DFT results

| Crystal | Space group | Theory | Remark | Energy of mixing from InS and InSe in the Pnnm structure [meV/atom] |
|---|---|---|---|---|
| In₄Se₃S | No. 6 | optB86b-vdW | doubtful: it includes the strain energy of another functional's geometry | 4.492 |